Ga8Ag3Y3 (space group C2/m), scandium substituting for yttrium (Sc_Y) (17-fold site), 1 in every 6 substituted / r²SCAN-L / average DOS within approximately ±0.4 eV of the Fermi level: 0.304 states/eV per atom
ScMg2Cu2 (space group P-1) / LDA (remark: doubtful: the cells may differ in a second way, such as a distortion that only some of them made, so their differences needn't come from the stated change) / average DOS within approximately ±0.4 eV of the Fermi level: 0.489 states/eV per atom
In2CuNiPd (space group P3m1) / HSE03 / average DOS within approximately ±0.4 eV of the Fermi level: 0.366 states/eV per atom
CaLaAl2Si2 (space group P-3m1), neutral Ca interstitial, 24-atom cell / HSE06 / average DOS within approximately ±0.4 eV of the Fermi level: 0.301 states/eV per atom
Pt3Nb2S6Se4 (space group P3m1), aluminum substituting for niobium (Al_Nb) (next to 6 S), 1 in every 6 substituted / r²SCAN+rVV10 / average DOS within approximately ±0.4 eV of the Fermi level: 0.264 states/eV per atom
Co5Se8 (space group I-4m2), neutral hydrogen at an interstitial site (H_i), cell size N_atoms = 26 / HSE06 / average DOS within approximately ±0.4 eV of the Fermi level: 0.281 states/eV per atom
GaFe (space group R-3m) / GAM / average DOS within approximately ±0.4 eV of the Fermi level: 0.566 states/eV per atom / spin polarization ratio near the Fermi energy: -62.81 % / maximum local spin moment: 2.543 μ_B
AlV3Zr2 (space group R-3m) / GAM / average DOS within approximately ±0.4 eV of the Fermi level: 1.637 states/eV per atom
L12 PdCu3 (space group Pm-3m), Bi substituting for Cu, 1 in 24 / BEEF-vdW / average DOS within approximately ±0.4 eV of the Fermi level: 0.275 states/eV per atom
AlGa5N2As4 (space group Cm) / HSE03 / average DOS within approximately ±0.4 eV of the Fermi level: 0.019 states/eV per atom
A15 Mo3Ge (space group Pm-3n), zinc substituting for germanium (Zn_Ge), 1 in every 8 substituted / WC / average DOS within approximately ±0.4 eV of the Fermi level: 0.504 states/eV per atom
Co4Pd3 (space group P3m1), Ir substituting for Co (site 2 of 8), 4.17% Ir / r2SCAN / average DOS within approximately ±0.4 eV of the Fermi level: 0.840 states/eV per atom / spin polarization ratio near the Fermi energy: -66.88 % / net spin magnetic moment per cell: 51.47 μ_B / maximum local spin moment: 2.177 μ_B